* VSTe, 2D sheet: PBE magnetic moment 0.25 μ_B/atom